Calculations on a near-interface In vacancy at Al2O3 on cation-terminated In0.5Ga0.5As(001) (9.3 Å into the In0.5Ga0.5As from interface 2, the lower cation-terminated (001) face of In0.5Ga0.5As against Al2O3, at a site bonded to 4 As) with HSE06 (remark: one site in one model; a metastable level; the defect moves or rebonds away from this site; not converged with the cell's size; this method missed its lab check; includes rebonding) yield a vertical transition level relative to the valence band maximum of In0.5Ga0.5As, q = 0 → -1 of 0.84 eV, an E_rel (q: 0 → -1, after the vertical transition) of 0.60 eV and a mass-weighted structural difference between the equilibrium geometries in charge states 0 and -1 of 22.1 amu^½ Å.